{"compound": "XeF2 bound to hydroxylated monoclinic HfO2(-111), areal OH densities: terminal 2.3/nm², bridging 2.3/nm²", "system": "coverage 0.76 per nm², intact", "method": "ωB97M-V//r2SCAN+rVV10", "remark": "not checked against measurements; at best metastable, as a reacted form is lower in r2SCAN+rVV10", "adsorption energy (negative if bound) [eV]": -1.11}
{"compound": "low-density non-crystalline InGaZnO4 (mass density 5.53 g/cm³)", "system": "O atom (bonded to 2 In and 1 Ga; 3.33 Å from the defect) at an O vacancy holding one H (charge +1; as H on metal; the missing O was bonded to 1 In, 1 Ga and 2 Zn; nearest metals Ga at 1.9 Å, Zn at 2.0 Å, In at 2.3 Å, Zn at 2.6 Å and Ga at 3.5 Å)", "method": "r2SCAN", "remark": "not checked against measurements; a learned potential made the glass; without the cell's charged background, about 0.2 eV higher per unit of positive charge; with the core hole its sign may differ", "O 1s XPS binding energy shift (initial-state approximation) referenced to the mean of all O sites in the defect-free film [eV]": 0.03, "change in the atom's initial-state O 1s binding energy on introducing the defect [eV]": 0.06}